* Hf2PdH2 [I4/mmm], (101) surface, 6.1 Å film: PBEsol DOS near EF (about ±0.2 eV) 0.777 states/eV per atom
* Ni₃Co₈Fe(101̄0) slab [P3̄1m, #162], 11.1 Å film: r2SCAN DOS near EF (about ±0.2 eV) 0.803 states/eV per atom, near-EF spin polarization -67.57 %, maximum local spin moment 2.891 μB
* ZnPd₃Mg₂(110) slab [P4/mmm, #123], 8.4 Å film: LDA (remark: doubtful) DOS near EF (about ±0.2 eV) 0.350 states/eV per atom
* Rh₃W(001) slab [Pmmn, #59], 9.5 Å film: r2SCAN DOS near EF (about ±0.2 eV) 1.045 states/eV per atom